Simulation summary

Compound & Symmetry & System & Functional & Remark & Result \\
\hline
CaYIrRh3 & R3m & - & DFT-r2SCAN & - & density of states within about 0.4 eV of the Fermi energy 0.768 states/eV per atom; Γ-point frequency of the computational cell's topmost phonon branch 254.8 cm-1; alloy formation enthalpy from the F$\bar{4}$3m parent compounds CaYIr$_{4}$ and CaYRh$_{4}$ -5.035 meV atom⁻¹ \\
H$_{5}$NBr$_{2}$ & #44 & at 2 GPa & r2SCAN+D3(BJ) & - & atomic volume 14 A^3/atom \\
InGa$_{5}$N$_{5}$Sb & #156 & - & DFT-HSE06 & - & computed band gap 0.0 eV \\
B35 iron germanide & - & - & PBEsol+DMFT & - & maximum dynamically screened moment of a d shell in the paramagnetic state 1.217 μB; largest instantaneous d-electron local moment 2.026 μB; m*/m$_{band}$ 2.985 \\
InGa$_{2}$Al$_{3}$As$_{4}$Sb$_{2}$ & #8 & - & DFT-r2SCAN & - & softest optical mode frequency at q = 0 (negative if unstable) 45.43 cm-1 \\
Ag$_{2}$Al$_{2}$SSe$_{3}$ & #5 & +2.4% uniaxial strain along [100] & DFT-PBEsol & doubtful & mean clamped-ion dielectric constant 7.088; n$_{avg}$ (long-wavelength limit, mean over directions) 2.662 \\
ordered Ga$_{0.5}$Al$_{0.5}$P & #122 & - & PET-OMAD-S (machine-learned potential) & - & atomic volume 20 A^3/atom \\
TiZrSnS$_{2}$Se$_{4}$ & #8 & - & r2SCAN+D3(BJ) & - & ΔE$_{f}$ -1.1 eV atom⁻¹ \\
CsNa$_{2}$Bi & #225 & - & DFT-PBEsol & - & ΔE$_{f}$ -0.4 eV atom⁻¹ \\
AlCo2Ga & Fm-3m & - & SOGGA & - & atomic volume 11 A^3/atom \\
LaTi$_{2}$Ir$_{3}$ & #123 & - & DFT-HSE06 & - & atomic volume 17 A^3/atom \\
MoNiGa & #74 & - & DFT-PBEsol & - & bulk modulus B 230 GPa \\